First-principles data

## hydrogen interstitial near the heterointerface of an amorphous Al2O3 film on amorphous In3GaZn2O8, 2.8 Å into the amorphous In3GaZn2O8 from interface 1, bonded to 1 O at charge +1, bonded to 1 In + 1 Zn at charge -1
DFT-r2SCAN results
remark: one site in one model; a metastable level in HSE06; the glass itself may hold the carrier; the same calculation in HSE06 missed its lab check
(0/-1) charge transition level above the a-In3GaZn2O8 VBM: 0.61 eV

## near-interfacial V_O in an amorphous HfO2/In3GaZn2O8 bilayer, both layers amorphous, 0.4 Å into the amorphous HfO2 from interface 1, at a site bonded to 2 Hf + 1 In + 1 Zn
TASK results
remark: one site in one model; a metastable level in HSE06; includes a wider rearrangement of the stack; not converged with the cell's size; a lower structure may be missing; the same calculation in HSE06 missed its lab check
(+2/+1) charge transition level above the a-In3GaZn2O8 VBM: 1.56 eV